Q: What does SevenNet-0 (machine-learned potential) give for V$_{2}$Ba$_{2}$Se$_{2}$OF$_{2}$ [I4/mmm] (-1.5% uniaxial strain along [100]) (remark: not the ground state; without LO-TO splitting)?
A: The top zone-centre optical mode is 233 cm^-1.